First-principles data

## 2D Ga2S3 monolayer of the α-In2Se3 structure type, at +1% biaxial strain, in a form with sixfold metals and the middle anion centred (AbCaB), on the polar form's lattice
DFT (PBEsol) results
remark: not checked against measurements
energy relative to the polar form: 384.52 meV per 5-atom cell